hybrid DFT (HSE06) predicts that a (100)-oriented surface of RuPt4Pd3 in I4/mmm, No. 139 (d_slab = 5.8 Å) has a DOS near E_F (about ±0.2 eV) of 0.985 states/eV per atom.
r2SCAN+rVV10 gives Br substituting for S (site 1 of 2) in SnPtS2Te2 in P3m1 (1 in 8) a DOS near E_F (about ±0.4 eV) of 0.336 states/eV per atom.
DFT-PBEsol gives mercury at the zinc position (HgZn) in Mg3Sc2Au2Zn in P-4m2, No. 115 (substitution level 1/4) a DOS near E_F (about ±0.4 eV) of 0.492 states/eV per atom.
hybrid DFT (HSE06) predicts that a (010)-oriented surface of Ge3Se4 in C2/m, No. 12 (d_slab = 7.4 Å) (remark: doubtful: this k-mesh is coarse for a metal) has an EA of 4.54 eV.
DFT-PBEsol predicts that S substituting for F in a sheet of UO2F2 (1 in 14) has an energy of substitution of 5.52 eV.
PET-OMat-S (machine-learned potential) predicts that HfNb2VN4 in P3m1, No. 156 has a ΔH_f of -1.19 eV per atom.
BEEF-vdW gives a (10-11)-oriented surface of V4C3 in R-3m, No. 166 (d_slab = 12.5 Å) (remark: doubtful: it includes the strain energy of another functional's geometry) an E_surf of 3.44 J m-2.
Experimentally, ZrO2 (amorphous) has a mean surface energy of 0.7 J/m² (surface enthalpy, derived from experimental data). DFT (LDA) predicts that a (010)-oriented surface of ZrO2 in C2/m, No. 12 (d_slab = 10.4 Å) (remark: doubtful: it includes the strain energy of another functional's geometry) has an E_surf of 1.64 J m-2.